With r2SCAN, we obtain for La3Co4 (Immm) a bare plasma frequency ω_pl of 1.00 eV, a r.m.s. Fermi speed of 1.77 ×10⁵ m/s, a figure of merit ρ_0λ of 93.3 ×10⁻¹⁶ Ω m², a smallest principal plasma frequency of 0.70 eV, a maximum plasma frequency of 1.26 eV and a figure of merit ρλ along the optimal transport axis of 61.9 ×10⁻¹⁶ Ω m².

With r2SCAN, we obtain for ScAu8 (I4/mmm) a Sc-site V_zz of -1.06 ×10²¹ V/m², an asymmetry parameter of the electric field gradient at Sc of 0.00, an absolute value of the nuclear quadrupole coupling constant of scandium of 5.62 MHz and a position of the highest-frequency peak in the scandium NQR spectrum of 1.21 MHz.